Calculated properties

Compound; Space group; Functional; Incompressibility [GPa]
CaIr4Sn2Sb10; P1; r2SCAN+rVV10; 109